Calculated properties

Task: estimate the GGA-PBEsol result for hexagonal Zn5Sr in #191.
Answer: electrical resistivity at 300 K 15 μΩ-cm

Q: What does r²SCAN give for La2Hg17 in R-3m?
A: The ΔEf is -0.2 eV per atom.

Q: What does r2SCAN+rVV10 give for SnGeO3 in R-3?
A: The cell volume per atom is 15 Å3/atom.

Q: What does r2SCAN+rVV10 give for monoclinic V2LiNaO6 in #15?
A: The theoretical energy band gap is 3.4 eV.

Task: estimate the anisotropic Eliashberg theory in r2SCAN result for tetragonal Ga2TiSi in #139.
Answer: Tc (anisotropic Eliashberg, r2SCAN) 5.0 K

Q: What does r²SCAN give for SrZnOS in P63mc?
A: The maximum electromechanical coupling coefficient k_t² is 1.8 %, the piezoelectric charge coefficient d33 along the direction of its maximum is 8.2 pC/N, the e33,max is 0.44 C/m², the maximum e31,f is 0.60 C/m², the largest g33 over all crystal orientations is 94.2 mV m/N and the largest ratio of the squared effective piezoelectric coefficient e31,f to the absolute permittivity is 4.5 GPa.

Q: What does strained cells' levels (r2SCAN, without spin-orbit coupling) give for rhombohedral MgBi2I2 in #166 (temperature: 300, bands: hse06, carriers: holes, doping: 19)?
A: The hole deformation potential is 3.3 eV.

Task: estimate the r2SCAN+rVV10, averaged at 300 K result for monoclinic Pb2GeS4 in #15.
Answer: mean hole effective mass mh* 0.36 m0

Task: estimate the r²SCAN result for orthorhombic NiSrSi2 in #63.
Answer: cell volume per atom 18 Å3/atom

Q: What does an independent-particle absorption spectrum (r2SCAN+rVV10, shifted to G0W0's gap) give for orthorhombic Ba5H2O2I4 in #63 (gap: G0W0, wavelength: 355, thickness: 500)?
A: The theoretical absorption onset relative to the band gap is 0.05 eV, the optical constant n at 355 nm is 2.04 and the birefringence at 355 nm is 0.018.

Task: estimate the anisotropic Eliashberg theory in r2SCAN result for hexagonal RhHfGe in #189.
Answer: Tc (anisotropic Eliashberg, r2SCAN) 3.8 K

Task: estimate the r²SCAN result for tetragonal Al2Zn2La in #139.
Answer: spin polarization P of the electric current (P < 0 for minority spin) 0.0 %